DFT results

compound & space group & case & functional & result \\
\hline
ordered Mg0.25Zn0.75O & Cm & - & DFT-PBE & lattice parameter a 11.97 Å; lattice parameter b 3.296 Å; c-axis lattice parameter 5.685 Å; mass per unit volume 4.784 g/cm³; mean distance to the closest neighbouring atom 1.994 Å; interaxial angle β in the conventional cell 118.3 ° \\
S4SnTi & P2/m & at a pressure of 4 GPa & PBE+D3(BJ) & lattice parameter a 5.290 Å; lattice parameter b 3.472 Å; c-axis lattice parameter 6.155 Å; mass per unit volume 4.332 g/cm³; mean distance to the closest neighbouring atom 2.443 Å; avg. NN distance at the S site (3 neighbors) 2.483 Å \\